Compound  Symmetry  System  Method  E_vac − E_VBM [eV]
Zr₃TiS₈  -  neutral Zr vacancy in a sheet, 36-atom host supercell  hybrid DFT (HSE06)  7.04
Rb₂AgNbS₄(100) surface  Fddd, #70  film 5.8 angstroms in thickness  DFT (r2SCAN)  4.09